Within PET-OMat-S+D3(BJ) (machine-learned potential), magnesium mercury zinc telluride (MgHgZn2Te4) in P3m1 is found to have a lowest q = 0 optical phonon frequency ν_opt (minus sign if imaginary) of 21.95 cm⁻¹.
Within PET-MAD-S 1.6 (machine-learned potential), magnesium lead tin selenide (MgPb2SnSe4) in C2/m is found to have a lowest q = 0 optical phonon frequency ν_opt (minus sign if imaginary) of 46.43 cm⁻¹.
Zn2SiF8 in C2/m was studied in PET-MAD-S 1.6 (machine-learned potential), where its lowest q = 0 optical phonon frequency ν_opt (minus sign if imaginary) equals 74.79 cm⁻¹.
Within PET-OMat-S (machine-learned potential), the Ba-La-Co compound BaLa2Co in R-3m is found to have a lowest q = 0 optical phonon frequency ν_opt (minus sign if imaginary) of 24.82 cm⁻¹.